Simulation summary

compound & symmetry & functional & result \\
\hline
La-Zn compound LaZn$_2$ & P$\bar{6}$2m & DFT (r2SCAN) & plasma energy 2.90 eV; Fermi-surface rms average of v$_F$ 3.40 ×10⁵ m/s; ρ$_{0λ}$ product 21.2 ×10⁻¹⁶ Ω m²; smallest principal plasma frequency 2.48 eV; maximum plasma energy ħω_p 3.59 eV; best-axis ρλ 14.2 ×10⁻¹⁶ Ω m² \\
Ni-Pt-Al compound Ni$_2$PtAl & P4/mmm & DFT (r2SCAN) & plasma energy 4.31 eV; Fermi-surface rms average of v$_F$ 4.47 ×10⁵ m/s; ρ$_{0λ}$ product 13.1 ×10⁻¹⁶ Ω m²; smallest principal plasma frequency 4.05 eV; maximum plasma energy ħω_p 4.43 eV; best-axis ρλ 12.6 ×10⁻¹⁶ Ω m² \\
La-Fe-In compound La$_6$FeIn$_2$ & I4/mmm & DFT (r2SCAN) & plasma energy 2.52 eV; Fermi-surface rms average of v$_F$ 3.15 ×10⁵ m/s; ρ$_{0λ}$ product 26.0 ×10⁻¹⁶ Ω m²; smallest principal plasma frequency 2.02 eV; maximum plasma energy ħω_p 2.74 eV; best-axis ρλ 22.9 ×10⁻¹⁶ Ω m² \\
La-Cu-Ag compound La$_4$CuAg & P4/mmm & DFT (r2SCAN) & plasma energy 3.74 eV; Fermi-surface rms average of v$_F$ 4.01 ×10⁵ m/s; ρ$_{0λ}$ product 15.7 ×10⁻¹⁶ Ω m²; smallest principal plasma frequency 2.90 eV; maximum plasma energy ħω_p 4.09 eV; best-axis ρλ 12.5 ×10⁻¹⁶ Ω m² \\
Ba-Pt-Al compound BaPtAl & P4/nmm & r²SCAN+rVV10 & plasma energy 4.35 eV; Fermi-surface rms average of v$_F$ 5.59 ×10⁵ m/s; ρ$_{0λ}$ product 14.9 ×10⁻¹⁶ Ω m²; smallest principal plasma frequency 2.01 eV; maximum plasma energy ħω_p 5.14 eV; best-axis ρλ 10.9 ×10⁻¹⁶ Ω m² \\
Ba$_2$TeSe$_3$ & Immm & r²SCAN+rVV10 & plasma energy 3.73 eV; Fermi-surface rms average of v$_F$ 10.8 ×10⁵ m/s; ρ$_{0λ}$ product 46.4 ×10⁻¹⁶ Ω m²; smallest principal plasma frequency 0.16 eV; maximum plasma energy ħω_p 6.22 eV; best-axis ρλ 19.1 ×10⁻¹⁶ Ω m² \\
aluminum tin sulfide AlSnS$_2$ & P3m1 & r²SCAN+rVV10 & plasma energy 3.89 eV; Fermi-surface rms average of v$_F$ 9.61 ×10⁵ m/s; ρ$_{0λ}$ product 32.2 ×10⁻¹⁶ Ω m²; smallest principal plasma frequency 1.65 eV; maximum plasma energy ħω_p 4.62 eV; best-axis ρλ 23.0 ×10⁻¹⁶ Ω m² \\
Na-Au-Cd compound Na$_6$Au$_7$Cd$_{16}$ & Fm$\bar{3}$m & DFT (r2SCAN) & plasma energy 3.96 eV; Fermi-surface rms average of v$_F$ 6.16 ×10⁵ m/s; ρ$_{0λ}$ product 21.4 ×10⁻¹⁶ Ω m² \\
nickel scandium tin oxide Ni$_2$ScSnO$_6$ & R3 & r²SCAN+U & plasma energy 1.79 eV; Fermi-surface rms average of v$_F$ 2.70 ×10⁵ m/s; ρ$_{0λ}$ product 44.6 ×10⁻¹⁶ Ω m²; smallest principal plasma frequency 1.61 eV; maximum plasma energy ħω_p 2.11 eV; best-axis ρλ 34.8 ×10⁻¹⁶ Ω m² \\
chromium plutonium nitride Cr$_2$Pu$_3$N$_6$ & I4/mmm & DFT (r2SCAN) & plasma energy 1.66 eV; Fermi-surface rms average of v$_F$ 1.65 ×10⁵ m/s; ρ$_{0λ}$ product 33.7 ×10⁻¹⁶ Ω m²; smallest principal plasma frequency 0.42 eV; maximum plasma energy ħω_p 2.01 eV; best-axis ρλ 23.3 ×10⁻¹⁶ Ω m² \\
Y-Sc-Al compound YScAl & Cmcm & DFT (r2SCAN) & plasma energy 3.27 eV; Fermi-surface rms average of v$_F$ 3.54 ×10⁵ m/s; ρ$_{0λ}$ product 16.8 ×10⁻¹⁶ Ω m²; smallest principal plasma frequency 2.20 eV; maximum plasma energy ħω_p 3.94 eV; best-axis ρλ 11.7 ×10⁻¹⁶ Ω m² \\
silver bismuth tin selenide Ag$_2$BiSnSe$_4$ & R3m & DFT (r2SCAN) & plasma energy 2.69 eV; Fermi-surface rms average of v$_F$ 3.89 ×10⁵ m/s; ρ$_{0λ}$ product 28.3 ×10⁻¹⁶ Ω m²; smallest principal plasma frequency 2.43 eV; maximum plasma energy ħω_p 2.82 eV; best-axis ρλ 26.9 ×10⁻¹⁶ Ω m² \\
Ir-Cu-Ga compound Ir$_2$CuGa & Fm$\bar{3}$m & DFT (r2SCAN) & plasma energy 6.32 eV; Fermi-surface rms average of v$_F$ 4.61 ×10⁵ m/s; ρ$_{0λ}$ product 6.76 ×10⁻¹⁶ Ω m² \\
Ni-Ir-Pt compound NiIr$_2$Pt & I$\bar{4}$m2 & DFT (r2SCAN) & plasma energy 5.47 eV; Fermi-surface rms average of v$_F$ 4.48 ×10⁵ m/s; ρ$_{0λ}$ product 8.03 ×10⁻¹⁶ Ω m²; smallest principal plasma frequency 3.58 eV; maximum plasma energy ħω_p 6.20 eV; best-axis ρλ 6.45 ×10⁻¹⁶ Ω m² \\
monoclinic Ag$_3$Cl$_7$Ir & #8 & r²SCAN+rVV10 & plasma energy 1.44 eV; Fermi-surface rms average of v$_F$ 2.03 ×10⁵ m/s; ρ$_{0λ}$ product 53.0 ×10⁻¹⁶ Ω m²; smallest principal plasma frequency 0.33 eV; maximum plasma energy ħω_p 2.07 eV; best-axis ρλ 27.7 ×10⁻¹⁶ Ω m² \\
TiHfCSb & P$\bar{3}$m1 & DFT (r2SCAN) & plasma energy 4.61 eV; Fermi-surface rms average of v$_F$ 4.75 ×10⁵ m/s; ρ$_{0λ}$ product 11.8 ×10⁻¹⁶ Ω m²; smallest principal plasma frequency 3.45 eV; maximum plasma energy ħω_p 5.10 eV; best-axis ρλ 9.56 ×10⁻¹⁶ Ω m² \\